First-principles data

Calculations on rhombohedral ScCdInO4 [R3m, no. 160] (at 2.5 GPa) with GGA-PBEsol yield a relative volume change of -1.629 %.
With r2SCAN meta-GGA, we obtain for tetragonal Rb2HgF4 [I4/mmm, no. 139] (at 0.5 GPa) a relative volume change of -1.241 %.
Calculations on CaPbTi2O6 [P4/mmm] (at 2 GPa) with GGA-PBEsol yield a relative volume change of -1.018 %.
With GGA-PBEsol, we obtain for rhombohedral CrNbCSi [R3m, no. 160] (at 3 GPa) a relative volume change of -1.458 %.
With GGA-PBEsol, we obtain for MgZnSnGeO6 [R3] (at 4 GPa) a relative volume change of -2.357 %.
With GGA-PBEsol, we obtain for trigonal mercury(II) sulfide [P3121, no. 152] (at 1 GPa) a relative volume change of -1.467 %.
Calculations on tetragonal Mg2SnSiN4 [I-4, no. 82] (at 8 GPa) with GGA-PBEsol yield a relative volume change of -4.653 %.
With GGA-PBEsol, we obtain for Li2TaNbO6 [P4/m] (at 8 GPa) a relative volume change of -4.553 %.